First-principles data

Ti(OMe)4 adsorbed on hydroxylated α-Al2O3(0001), with 15.3 bridging OH per nm², coverage 0.73 per nm², intact by RPBE-D3//r²SCAN+rVV10 (remark: not checked against measurements; counts from the monomer, though the vapour can be largely dimers) -> ΔE_ads (negative means binding) -1.31 eV
CoCp(CO)2 adsorbed on Si(100)-(2×1), with one F on each dimer atom, molecular adsorption, coverage 0.85 nm⁻² by RPBE-D3//r²SCAN+rVV10 (remark: not checked against measurements; at best metastable, as a reacted form is lower in r2SCAN+rVV10) -> ΔE_ads (negative means binding) -0.43 eV
bromine adatom on γ-phase TiAl(110) with Al as the outermost layer by optB88-vdW//rev-vdW-DF2 (remark: the same calculation in rev-vdW-DF2 missed its lab check) -> binding energy to the surface (negative if bound) -3.13 eV, ΔE_form (ref. HBr(g) and H2(g)) -1.51 eV
AlH3(N(CH3)3) adsorbed on Ir(111) precovered with 11.6 Al per nm², 1.03 nm² of surface per periodic cell by r²SCAN+rVV10//rev-vdW-DF2 (remark: the same calculation in rev-vdW-DF2 missed its lab check on clean surfaces; the surface itself rearranges; an adsorbed state may be short-lived; the search may have missed a lower arrangement of the layer) -> binding energy to the surface (negative if bound) -1.67 eV
Si2H6 on β-Si3N4(0001) with 6.0 F and 6.0 NH per nm², molecular adsorption, coverage 0.67 nm⁻² by RPBE-D3//r²SCAN+rVV10 (remark: not checked against measurements) -> ΔE_ads (negative means binding) -0.34 eV
SiH4 adsorbed on hydroxylated hexagonal La2O3(0001), with 10.0 OH per nm², coverage 0.83 per nm², intact by RPA+rSE@PBEsol//r²SCAN+rVV10 (remark: not checked against measurements; probably bound too strongly, as single excitations are large; one of several forms of this termination; the surface is metastable, as it has a lower form) -> ΔE_ads (negative means binding) -0.29 eV
HCOOH adsorbed on the Mo(110)(2×1)-O surface with O in threefold hollows at 1/2 ML, molecular adsorption, coverage 0.89 nm⁻² by rev-vdW-DF2 (remark: not checked against measurements; at best metastable, as a reacted form is lower in r2SCAN+rVV10) -> ΔE_ads (negative means binding) -1.07 eV
BEt3 adsorbed on α-cristobalite SiO2(101) with 4.9 single silanols per nm², molecular adsorption, coverage 0.61 nm⁻² by ωB97M-V//r²SCAN+rVV10 (remark: the same calculation in r2SCAN+rVV10 missed its lab check) -> ΔE_ads (negative means binding) -0.59 eV